DFT results

At the RPBE level, substitutional F (F_Si) in the off-centre configuration in NiSi2 [No. 225] (remark: not checked against measurements; the real crystal may never be dilute in its defects) shows a formation energy above that of the most favorable F site, at the Ni-rich extreme where the formation energy of a native defect falls to zero of 0.00 eV, a formation energy above that of the most favorable F site, at the Si-rich extreme where the formation energy of a native defect falls to zero of 0.62 eV and a relative formation energy of F (most stable site = 0) at chemical potentials midway between the two limits of 0.00 eV. At the r2SCAN+rVV10 level, HNMe2 adsorbed on β-Si3N4(0001) with 6.0 NH2 and 6.0 NH per nm² (coverage 0.67 per nm², intact) (remark: not checked against measurements) shows an electronic adsorption energy ΔE_ads, exothermic negative of -0.41 eV. At the HISS + transition-state theory with a kT/h prefactor level, a dangling bond on an N atom bonded to three Ga, near SiO2/polar-GaN interfaces (0.8 Å into the GaN from interface 2, the N face, (000-1), of GaN against SiO2, total charge 0, reaction: N• + H2 → N-H + H) (remark: one path at one site in one model; not checked against measurements) shows a common logarithm of the zero-point-corrected back-reaction rate in s⁻¹ at 125 °C of 2.6 and a common logarithm of the zero-point-corrected back-reaction rate in s⁻¹ at 400 °C of 7.0. At the r2SCAN+rVV10 level, W(NtBu)2(NMe2)2 adsorbed on bare W(110) (adsorbed without dissociation, 0.67/nm²) (remark: this method missed its lab check; partly dissociated, with a bond stretched by over 18%; at best metastable, as a reacted form is lower in r2SCAN+rVV10) shows an electronic adsorption energy ΔE_ads, exothermic negative of -5.08 eV. At the LAK on r2SCAN geometries level, a Ga atom (bonded to 4 O; 3.80 Å from the defect) at an O vacancy holding one H (charge +1; as H on metal; the missing O was bonded to 2 In, 1 Ga and 1 Zn; nearest metals Ga at 1.9 Å, Zn at 2.5 Å, In at 2.7 Å, In at 3.1 Å and In at 3.6 Å) in amorphous 3:2:1 indium-gallium-zinc oxide (remark: such values missed their lab check; a learned potential made the glass) shows a ⁷¹Ga quadrupolar coupling constant C_Q of -14.6 MHz. According to LAK on r2SCAN geometries, an O atom (bonded to 3 In and 1 Zn; 3.53 Å from the defect) at an O vacancy holding two H (charge 0; as two H on metals; the missing O was bonded to 4 In; nearest metals In at 2.1 Å, In at 2.3 Å, In at 2.3 Å, In at 2.5 Å and Zn at 3.5 Å) in InGaZnO4 (amorphous, low density, 5.53 g/cm³) (remark: such values missed their lab check; a learned potential made the glass; the structure isn't a minimum in HSE06) has a ¹⁷O quadrupolar coupling constant C_Q of 2.46 MHz. At the RPBE//rev-vdW-DF2 level, CCHCH2CHCCH2CH2CHO* → CCHCH2CHCCH2CH2CO* + H* on Ir(111) shows an activation energy from the adsorbed reactant of 0.10 eV. According to scalar-relativistic MP2, an isolated pair of neutral Si and V atoms (lowest electronic state found, relative to the separate atoms) (remark: not checked against measurements) has a potential energy of interaction with the atoms 0.15 Å apart of 11082.1 eV, a potential energy of interaction with the atoms 0.2 Å apart of 6336.5 eV, a potential energy of interaction with the atoms 0.25 Å apart of 4023.1 eV, a potential energy of interaction with the atoms 0.3 Å apart of 2738.1 eV, a potential energy of interaction with the atoms 0.35 Å apart of 1862.5 eV and a potential energy of interaction with the atoms 0.4 Å apart of 1300.8 eV. At the transition-state theory with Eckart tunneling on ωB97M-V//ωB97X-D3(BJ) level, the gas-phase protolysis Ru(C2H5)Cp(CO)2 + HI → RuCpI(CO)2 + C2H6 (remark: this method missed its lab check on rates) shows a base-10 logarithm of the limiting high-pressure rate constant k∞ in cm³ molecule⁻¹ s⁻¹ at 100 °C of -22.3, a base-10 logarithm of the limiting high-pressure rate constant k∞ in cm³ molecule⁻¹ s⁻¹ at 200 °C of -20.6, a base-10 logarithm of the limiting high-pressure rate constant k∞ in cm³ molecule⁻¹ s⁻¹ at 300 °C of -19.4 and a base-10 logarithm of the limiting high-pressure rate constant k∞ in cm³ molecule⁻¹ s⁻¹ at 400 °C of -18.5. At the HSE06 on r2SCAN+rVV10 geometries level, cadmium-doped zinc blende ZnO, 4.17 at.% on the cation sublattice (σ = 0, single SQS configuration, Zn46Cd2O48) (remark: not checked against measurements) shows a ΔE_VBM with respect to the wurtzite phase (aligned at anion sites) of 0.01 eV and a conduction band minimum relative to that of the wurtzite phase, anion-aligned of -0.11 eV. According to r²SCAN, Hf0.5Zr0.5O2:Ge (6.25 cat%) in the monoclinic P21/c phase (εxx = εyy = +2% referred to the polar phase's (111) plane, this phase's own lowest-energy orientation, one SQS realization, Hf15Zr15Ge2O64) (remark: not checked against measurements) has an εr^S (static, mean) of 20.1, an ε⊥ at constant strain (long axis ≈55°, twofold axis ≈55° to the film normal, normal within the obtuse monoclinic angle) of 20.5, an average high-frequency dielectric constant ε∞ of 4.81, a smallest eigenvalue of the static εr tensor at zero strain change of 16.6, an ε2^S (static, ε1^S ≤ ε2^S ≤ ε3^S, principal values) of 21.3 and a largest principal static dielectric constant at fixed strain of 22.5. At the ωB97M-V//ωB97X-D3(BJ) level, the gas-phase dissociation c-Si5H10 → H9Si5 (SMILES [SiH]1[SiH2][SiH2][SiH2][SiH2]1) + H (parent molecule: cyclopentasilane) (remark: not checked against measurements) shows a bond dissociation energy at 0 K of 3.67 eV. According to rev-vdW-DF2//r2SCAN+rVV10, the reaction [C6H4N3]* + MoCl5 → Cl* + [C6H4N3]MoCl4* at a full inhibitor layer of benzotriazole (bound by benzotriazole → C6H4N3* + ½ H2; 5.0 per nm²) on pristine (100) surface of TiN (1.78 nm² of surface per supercell) (remark: not checked against measurements; a structure isn't fully relaxed; from a constrained structure, not a true saddle; its electronic state is in doubt; the adsorbed precursor is ionized, so this holds only at about one per cell) has an activation energy from the adsorbed state of 6.58 eV. According to LAK on r2SCAN geometries, an O atom (bonded to 1 In, 1 Ga and 2 Zn; 3.93 Å from the defect) at interstitial H (charge +1; as a hydroxyl; nearest metals Zn at 2.5 Å, Zn at 2.6 Å, Zn at 2.6 Å, Zn at 2.9 Å and Zn at 3.0 Å) in amorphous 1:1:2 indium-gallium-zinc oxide (remark: such values missed their lab check; a learned potential made the glass; includes a lasting rearrangement of the glass) has a ¹⁷O quadrupolar coupling constant C_Q of -2.43 MHz. At the r²SCAN level, the Σ27 (115)[1-10] symmetric tilt grain boundary in rock-salt HfN shows a r_void,max (void center to nearest nucleus) of 2.18 Å. According to HSE06 ΔSCF on r2SCAN+rVV10 geometries, a surface Si atom (bonded to 3 Si, and to N of the adsorbate; 0.5 Å below the adsorbate-free surface's top heavy atom) beside intact adsorbed NH3 on bare Si(100) in the p(2×2) buckled-dimer reconstruction (coverage 0.85 × 10¹⁴ cm⁻²) has a Si 2p3/2 BE (vs. E_vac of the adsorbate-free surface, one-point calibration to experiment) of 105.13 eV and a silicon 2p3/2 core-electron binding energy shift (ΔCEBE) from the same level in the substrate of 0.84 eV. At the r²SCAN level, an O atom (bonded to 3 In and 1 Zn at 1.98 to 2.31 Å) in amorphous 2:2:1 indium-gallium-zinc oxide (undefected host, quenched structure no. 4) (remark: such values missed their lab check; a learned potential made the glass) shows a ¹⁷O quadrupolar coupling constant C_Q of 1.80 MHz and a quadrupole asymmetry parameter η of 0.31. According to r2SCAN + Landauer transport, the Σ17 (410)[001] symmetric tilt grain boundary in bcc Ta (remark: this method missed its lab check) has a specific resistance of 0.619 fΩ m², a mean reflection coefficient for electrons of 52.2 % and a G/A (Landauer) of 0.8438 ×10¹⁵ S/m². According to r2SCAN+rVV10, a shorted SrRuO3(001)/PbTiO3(001)/SrRuO3(001) MFM stack (tetragonal P4mm ferroelectric, SrO electrode termination) (17 cation planes thick, ending in TiO2, cubic perovskite SrRuO3 strained to fit the film, abrupt single-domain model, with Zr in place of all the outermost cations at its top interface) (remark: not checked against measurements; sensitive to spin; a band edge is near the Fermi level in r2SCAN+rVV10, so carriers may spill into the film; carriers spilled into the film in r2SCAN+rVV10, so barriers and fields reflect a pinned band edge, not the interface) has a polarisation-induced change in mean electron barrier Δφn (both interfaces, up state minus down state) of 0.71 eV. At the GGA-PBEsol level, the symmetric [010] tilt grain boundary on the (101) plane in rutile SnO2 (remark: not checked against measurements) shows a separation energy of 3.03 J m⁻². According to r2SCAN+rVV10, the etch step (*Ge)(*Si)(*SiCl)GeCl + Cl2(g) → (*Si)(*SiCl)GeCl2 + *GeCl (Cl2 breaking the Ge-Ge back bond) on Si0.5Ge0.5(100)-(2×1), with one Cl on each dimer atom (at the Ge that starts bonded to Cl at 2.16, Si at 2.40, Si at 2.47 and Ge at 2.44 Å, whose 2.44 Å bond breaks, 1.22 nm² cell) (remark: one random arrangement of the alloy; so low a frequency is only rough) has a TS imaginary frequency (lower bound) of 129 cm^-1. According to rev-vdW-DF2, the CH3CH(CH3)NC(CH3)(O)NCH(CH3)CH3* fragmentation step giving CH3CH(CH3)NC(CH3)O* + CH3CH(CH3)N* on an Cu(111) slab (remark: not checked against measurements) has a surface reaction energy ΔE, each adsorbate in its own cell of -1.89 eV. At the ωB97M-V//ωB97X-D3(BJ) level, the gas-phase reaction MoF4(OH)⁻ → MoF4⁻ + OH (remark: not checked against measurements) shows a dissociation energy (T = 0 K) of 3.82 eV. At the r²SCAN level, an In atom (bonded to 5 O; 2.26 Å from the defect) at an O vacancy holding two H (charge +2; as one H on metal and a hydroxyl; the missing O was bonded to 3 In; nearest metals In at 2.0 Å, In at 2.2 Å, In at 2.2 Å, Ga at 3.0 Å and Zn at 3.1 Å) in amorphous In-Ga-Zn oxide (In:Ga:Zn = 4:2:3) (remark: such values missed their lab check, which had only other elements; a learned potential made the glass) shows a ¹¹⁵In nuclear quadrupole coupling constant (C_Q) of 197 MHz and a quadrupole asymmetry parameter η of 0.15.